DFT results

Compound  Space group  Case  Theory  Computed minimum vertical band gap [eV]  lab value
InAlN2  P3m1  -1.5% uniaxial strain parallel to [0001]  GW (G₀W₀@PBE)  1.864  Al0.5In0.5N (alloy, wurtzite, P63mc): optical gap = 2.56 eV (film, sputtered on sapphire, degenerate n-type 10^20-10^21 cm-3, Burstein-Moss shifted)
Al2PAs  P3m1  -  DFT-PBE  1.853  -
AlB2N3  Cm  -  rev-vdW-DF2  2.951  -
Cd2SnGeO6  R3  -  HSE06@PBE  2.659  -
sodium antimonate (NaSbO3)  R3c  -  B3LYP  3.330  NaSbO3 (ilmenite, R-3): band gap = 3.6 eV
CdS  F-43m  on the lattice of CdSe  HSE06@PBE  1.690  unstrained CdS (cubic, F-43m): band gap = 2.41 eV
graphane (CH)  P-3m1  shear strain of +3% between the [11-20] and [1-100] directions  GW (G₀W₀@PBE)  5.589  -
KNbSe3  R3m  pressurized to 1.5 GPa  DFT-r2SCAN  0.843  -
corundum-type gallium(III) oxide  -  -1.5% (0001) biaxial strain  DFT-PBEsol  3.143  unstrained Ga2O3 (α (corundum), R-3c): smallest direct gap = 5.3 eV
Ge2Si3  C2/m  -  HSE06@PBE  1.363  -
Y2AlBN4  Cm  -  PBE0@PBE  4.072  -
InGaAl2O6  R3  -  HSE06@PBE  5.163  -
LiNO3  R-3c  +1.5% uniaxial strain along [11-20]  DFT (LDA)  3.306  -
Zn6STe5  Cm  +2% (010) biaxial strain  HSE06@PBE  1.364  -
Mg2ZnO3  P-3m1  -  DFT-HSE06  4.756  -
In6WO12  R-3  -0.75% (0001) biaxial strain  DFT-PBEsol  2.174  -